r2SCAN meta-GGA gives cubic lead dibromide(211) [Fm-3m] a surface energy per unit area of 0.2 J/m².